We ran DFT-r2SCAN on Nb2CAs MAX phase (under biaxial strain of +0.75% in the (0001) plane) and found that its lattice constant a is 3.369 Å, its lattice constant c is 11.80 Å, its density is 7.809 g/cm³, its mean distance to the nearest neighbour is 2.349 Å, its shortest distance from As to its first shell of neighbours is 2.677 Å and its longest distance from As to its first shell of neighbours is 2.677 Å. As measured, unstrained Nb2CAs (MAX phase, P63/mmc) has a = 3.31, c = 11.9 Å. As measured, unstrained Nb2CAs (P63/mmc) has a density of 8.025 g/cm³ (theoretical density from lattice parameters).
We ran MACE-MPA-0 (machine-learned potential) on Ga3ScO6 (gallium scandium oxide) in Cm (under biaxial strain of -2.4% in the (001) plane) and found that its energy relative to the unstrained cell is 12.54 meV/atom and its mean in-plane stress, positive in tension is -7.338 GPa.
We ran HSE06@PBE on a 2D slab of SbNbC2 (uniaxial ΔL/L0 = +2.4% along the in-plane direction orthogonal to a shortest lattice vector) (remark: doubtful) and found that its electron affinity is 4.72 eV.
We ran DFT-PBE on ordered Mg0.2Zn0.8S0.8Se0.2 in R3m (+1.5% uniaxial deformation along [0001]) and found that its lattice constant a is 3.901 Å, its lattice constant c is 49.11 Å, its density is 3.796 g/cm³, its mean distance to the nearest neighbour is 2.401 Å, its shortest distance from Mg to its first shell of neighbours is 2.489 Å and its longest distance from Mg to its first shell of neighbours is 2.506 Å.
When NiGeC in F-43m (using the NiSiC cell parameters) is calculated with MACE-MPA-0 (machine-learned potential) (remark: without LO-TO splitting), the top optical phonon is 315 cm-1.
When Mg2CdZn2Se5 in Imm2 is calculated with MACE-MPA-0 (machine-learned potential), the energy of formation is -0.91 eV/atom.
We ran MACE-MPA-0 (machine-learned potential) on FeMnPtNi intermetallic in Pmmm (under biaxial strain of +3% in the (001) plane) and found that its volume is 13.5 Å³/atom.
We ran DFT (LDA) on B2NSb in P-6m2 and found that its volume is 14.5 Å³/atom.